1. Na2ZnSi2O6 (Fdd2), at 300 K: r2SCAN meta-GGA lattice thermal conductivity 2.6 W/(m K), isotopically pure lattice thermal conductivity 2.6 W/(m K), lattice thermal conductivity in 100 nm grains 2.0 W/(m K), lattice thermal diffusivity 1.1 mm²/s, isochoric heat capacity 2.28 MJ/(m³ K), heat capacity weighted anharmonic linewidth percent of frequency 3.5
2. Zn2SnSe4 (I-42m), at 600 K: r2SCAN+rVV10 lattice thermal conductivity 2.6 W/(m K), isotopically pure lattice thermal conductivity 2.7 W/(m K), lattice thermal conductivity in 100 nm grains 1.8 W/(m K), lattice thermal diffusivity 1.6 mm²/s, isochoric heat capacity 1.62 MJ/(m³ K), heat capacity weighted anharmonic linewidth percent of frequency 2.3